Simulation summary

Al3BNP3 (space group Cm)
functional: DFT-r2SCAN
mean distance from Al to its nearest neighbour: 2.080 Å

Al4Ga2N3P3 (space group Cm)
functional: r²SCAN+D3(BJ)
mean distance from Al to its nearest neighbour: 1.953 Å
mean distance from Ga to its nearest neighbour: 2.044 Å